Simulation summary

PET-OMAD-S (machine-learned potential) predicts that tetragonal Ti7Au (P4/mmm) (remark: doubtful: it relaxed to a cell whose proportions differ from the given one's by over 8%) has an E_form of -0.1 eV per atom.
r2SCAN0 gives orthorhombic IrAsTe (Pca21) a calculated minimum direct band gap of 2.692 eV.
PET-OMAD-S (machine-learned potential) predicts that Cu2HgSiSe4 (I-42m) (-3% biaxial strain in the (001) plane) (remark: without LO-TO splitting) has a top zone-centre optical mode of 417 cm⁻¹.
TM gives tetragonal Ni6SiAs (P4/mmm) an E_form of -0.4 eV per atom.
DFT (PBEsol) predicts that CdHg3ZnS5 (R3m) has an average volume per atom of 24 Å³ per atom.
PET-OMat-S (machine-learned potential) gives rhombohedral LiGeP (R3m) a bulk modulus K of 35 GPa.
DFT (r2SCAN) predicts that trigonal LiCaYF6 (P3) has a lowest ω_opt(Γ) (< 0 if imaginary) of 143.5 cm⁻¹, an average high-frequency dielectric constant of 2.358, a mean long-wavelength refractive index of 1.536 and a refractive index difference ne − no of 0.016.
hybrid DFT (HSE06) gives chalcopyrite cadmium germanium phosphide (I-42d) (-0.5% biaxial strain in the (001) plane) an a of 5.733 Å, a lattice constant c of 10.90 Å, a volumetric mass density of 4.578 g cm⁻³, a ⟨dNN⟩ of 2.391 Å, a distance from cadmium to the closest atom in its first coordination shell of 2.560 Å and a largest Cd–ligand distance in the first coordination shell of 2.560 Å. Experiment gives unstrained CdGeP2 (chalcopyrite, I-42d) a = 5.741, c = 10.775 Å (298 K) and a density of 4.48 g/cm³.
optB88-vdW predicts that monoclinic Sr4Pd3PtAs4 (C2) has a DOS within ~0.4 eV of EF of 0.435 states/eV per atom.
DFT (r2SCAN) gives Ti2Pt2InBi (I-42d) an average volume per atom of 20 Å³ per atom.
hybrid DFT (HSE06) gives NbPt2Ni (I-4m2) a lowest ω_opt(Γ) (< 0 if imaginary) of 131.6 cm⁻¹.
DFT (LDA) gives Y3C2 (R-3m) a DOS within ~0.2 eV of EF of 0.382 states/eV per atom.
DFT (PBEsol) predicts that rhombohedral YSc2N (R-3m) has a bulk resistivity × MFP, directional mean of 17.46 10⁻¹⁶ Ω m², a ρλ figure of merit for basal-plane transport of 16.61 10⁻¹⁶ Ω m², a ρλ along the c-axis of 19.46 10⁻¹⁶ Ω m², a Poisson's ratio (Voigt–Reuss–Hill average) of 0.287, an aggregate compressional wave velocity VP of 5.427 km/s and a shear sound speed (polycrystalline) of 2.964 km/s.
hybrid DFT (HSE06) gives hexagonal NiGa2Al6 (P-62m) an E_form of -0.2 eV per atom.
DFT (PBEsol) predicts that cubic LiNbF6 (lithium hexafluoroniobate) (Fm-3m) has a bulk modulus K of 35 GPa.
hybrid DFT (HSE06) predicts that 6H-silicon carbide (P63mc) (+3% biaxial strain in the (11-20) plane) has a calculated electronic band gap of 2.6 eV. Experiment gives unstrained SiC (6H, P63mc) a band gap of 3.02 eV.
DFT (PBEsol) predicts that cubic V2MoRe (F-43m) has a DOS within ~0.2 eV of EF of 0.479 states/eV per atom and an average Fermi velocity of 5.765 10⁵ m/s.
DFT (r2SCAN) predicts that orthorhombic GeSi2 (Imma) (-3% biaxial strain in the (001) plane, other dimensions held) has a calculated minimum direct band gap of 1.141 eV.
revTPSS gives L10 AuCu (P4/mmm) (-2.4% uniaxial strain along [001], other dimensions held) a DOS within ~0.2 eV of EF of 0.286 states/eV per atom.
hybrid DFT (HSE06) predicts that ZnTe (P6422) (+2.25% uniaxial strain along [0001]) has an a of 4.284 Å, a lattice constant c of 9.949 Å, a volumetric mass density of 6.081 g cm⁻³, a ⟨dNN⟩ of 2.709 Å, a distance from zinc to the closest atom in its first coordination shell of 2.709 Å and a largest Zn–ligand distance in the first coordination shell of 2.709 Å. When unstrained ZnTe (zincblende, F-43m) is measured, the density is 5.636 g/cm³.
hybrid DFT (HSE06) gives Ca4PAsI2 (P2/m) a ΘD (elastic) of 258.2 K.
DFT (r2SCAN) predicts that tetragonal YAu2Ga2 (I4/mmm) has an E_form of -0.7 eV per atom.
DFT (r2SCAN) gives rhombohedral ordered PbS0.6Se0.4 (R-3m) (-1.5% uniaxial strain along [0001]) (remark: without LO-TO splitting) a top zone-centre optical mode of 230 cm⁻¹.
DFT (PBEsol) gives rhombohedral Ga4PBi3 (R3m) an E_form of 0.0 eV per atom.